Calculated properties

Calculations on the (11-20) face of AlGa3Sb4 (space group P3m1) (t_film = 6.5 Å) with GGA-PBEsol yield a surface energy σ of 0.53 J/m^2.